Computed values

α-cristobalite SiO2(101) with 4.9 single silanols per nm², band of the Si-O stretch of OH bonded to Si (mixed with the motion of the slab's own bonds; one mode per cell) at the reacting site after the step O-HfCl3* + H2Se → O-HfCl2(SeH)* + HCl (earlier: HfCl4 binds at O-H and loses Cl as HCl), 1.6 nm² cell by r2SCAN+rVV10 (remark: such values missed their lab check in r2SCAN+rVV10; the product may have lower forms) → vibrational frequency in the harmonic approximation 945 cm^-1, harmonic wavenumber ν̃ of the deuterated analogue (D instead of H) 953 cm^-1